{"compound": "CdZrO₃ (cadmium zirconate)", "space_group": "R3c", "system": "+0.5% (101̄0) biaxial strain", "method": "DFT (PBEsol)", "electron effective mass [m_e]": 0.41}
{"compound": "hafnium tin selenide (HfSnSe₄)", "space_group": "P3̄m1", "system": "+0.8% (0001) biaxial strain", "method": "optB88-vdW", "remark": "doubtful: the gap is so narrow that the bands may be inverted", "electron effective mass [m_e]": 0.39}
{"compound": "zinc-blende CdTe", "space_group": "F-43m", "system": "+1.2% uniaxial strain along [110]", "experiment": "unstrained CdTe (zincblende, F-43m): electron mass = 0.11 m_e (300 K)", "method": "DFT (r2SCAN)", "electron effective mass [m_e]": 0.09}
{"compound": "anatase (titanium dioxide)", "system": "+1% (110) biaxial strain", "experiment": "unstrained TiO2 (anatase, I41/amd): electron mass = 1 m_e (single crystal)", "method": "AM05", "electron effective mass [m_e]": 0.58}
{"compound": "LaYAl2O6", "space_group": "P4/mmm", "system": "at 5 GPa", "method": "DFT (PBE)", "electron effective mass [m_e]": 0.51}
{"compound": "ordered NaTa₀.₅Nb₀.₅O₃", "space_group": "P4/m", "method": "DFT (PBE)", "remark": "doubtful", "electron effective mass [m_e]": 0.43}
{"compound": "ordered Sc₀.₅Al₀.₅N", "space_group": "P4/mmm", "method": "optB86b-vdW", "electron effective mass [m_e]": 0.23}
{"compound": "double perovskite Cs2AgAsCl6", "space_group": "Fm-3m", "method": "WC", "electron effective mass [m_e]": 0.33}
{"compound": "lead titanium oxide (Pb₃Ti₂O₇)", "space_group": "I4/mmm", "system": "at the lattice parameters of Pb₃Zr₂O₇", "method": "DFT (r2SCAN)", "electron effective mass [m_e]": 0.92}
{"compound": "lead strontium zirconium oxide (PbSrZr₂O₆)", "space_group": "Amm2", "method": "DFT (PBE)", "remark": "doubtful", "electron effective mass [m_e]": 0.93}
{"compound": "Ga3ScO6", "space_group": "Cm", "system": "-3.6% biaxial strain in the (001) plane", "method": "DFT (PBE)", "electron effective mass [m_e]": 0.31}
{"compound": "C2 Si1 Zr1", "space_group": "Cm", "system": "external pressure of 3 GPa", "method": "DFT (PBE)", "remark": "doubtful: the gap is so narrow that the bands may be inverted", "electron effective mass [m_e]": 1.73}
{"compound": "ordered InGa₀.₅Al₀.₅O₃", "space_group": "P6̄m2", "system": "-1% (112̄0) biaxial strain", "method": "DFT (LDA)", "electron effective mass [m_e]": 0.24}
{"compound": "PtTe₂ (platinum ditelluride)", "system": "nanosheet, uniaxial ε = +0.75% along the shortest lattice translation", "method": "DFT (PBEsol)", "remark": "doubtful", "electron effective mass [m_e]": 0.20}
{"compound": "ordered MgGe₀.₅Sn₀.₅O₃", "space_group": "R3", "method": "mBJ", "electron effective mass [m_e]": 0.42}
{"compound": "zinc-blende aluminum nitride", "method": "DFT (PBE)", "electron effective mass [m_e]": 0.38}